Zn-doped GaAs (10^18.5 cm⁻³) grown at 850 °C with an anion share of 0 | HSE (33% exact exchange) with charged-cell correction | acceptor ionization energy: 0.0236 eV
cubic GaN doped with magnesium to a concentration of 10^16 cm⁻³ and annealed at 1000 °C after growth at 1100 °C, anion share 1 and a hydrogen pressure of 10^0 bar | HSE (33% exact exchange) (remark: hydrogen from H2 or its compound with the anion, whichever gives it the lower chemical potential) | acceptor ionization energy: 0.351 eV
AlN doped to 10^16.5 cm⁻³ with magnesium, grown at 1150 °C in 10^−1 bar of hydrogen with the anion chemical potential a fraction 0.8 of the way from the anion-poor to the anion-rich limit, and subsequently annealed at 800 °C | VASP (PBEsol) (remark: hydrogen from H2 or its compound with the anion, whichever gives it the lower chemical potential) | acceptor ionization energy: 0.253 eV
Mg- and Si-doped Ga₂O₃ (N_Mg = 10^19.8 cm⁻³, N_Si = 10^17.8 cm⁻³, T_growth = 950 °C, anion share = 1) | Our DFT code (r²SCAN) | acceptor ionization energy: 0.385 eV
CuGaSe₂ grown in a hydrogen ambient (10^0 bar, 950 °C, anion share 1, Cu share 1) with Be at a doping level of 10^20.2 cm⁻³ and given a post-growth anneal at 600 °C | Our DFT code (r²SCAN) | acceptor ionization energy: 0.0408 eV
CuGaS₂ containing 10^20 Zn atoms/cm³, grown at 950 °C, anion richness 1 (0 = anion-poor, 1 = anion-rich) and copper share 1 | VASP (PBEsol) | acceptor ionization energy: 0.0851 eV | μ − μ_sat: -0.345 eV
Na-doped SnSe (10^18.8 cm⁻³) grown at 420 °C with an anion share of 1 | HSE (33% exact exchange) | acceptor ionization energy: 0.00300 eV
As-doped ZnTe (10^17.5 cm⁻³) grown at 320 °C with an anion share of 0 | HSE (33% exact exchange) with PBEsol spin-orbit shift | acceptor ionization energy: 0.0481 eV
crystal of silicon grown at 700 °C with boron impurities at a density of 10^20.25 cm⁻³ | HSE (25% exact exchange in Si, 33% in Ge) | acceptor ionization energy: 0.0283 eV
Mg- and In-doped AlN (N_Mg = 10^16.2 cm⁻³, N_In = 10^19 cm⁻³, T_growth = 1400 °C, anion share = 1) | VASP (PBEsol with hybrid band edges) | acceptor ionization energy: 1.22 eV
ZnO doped to 10^15.6 cm⁻³ with lithium, grown at 700 °C in 10^0 bar of hydrogen with the anion chemical potential a fraction 0.85 of the way from the anion-poor to the anion-rich limit, and subsequently annealed at 700 °C | VASP (PBEsol with hybrid band edges) (remark: hydrogen from H2 or its compound with the anion, whichever gives it the lower chemical potential) | acceptor ionization energy: 0.400 eV